{"formula": "InMe3 adsorbed on fluorinated monoclinic ZrO2(001), with 7.5 bridging F per nm²", "case": "coverage 0.93 per nm², intact", "xc": "r²SCAN+rVV10", "shortest bond from adsorbate C to surface Zr [Å]": 2.55, "shortest bond from adsorbate In to surface O [Å]": 2.24, "largest change in In-C bond length on adsorption [Å]": 0.168}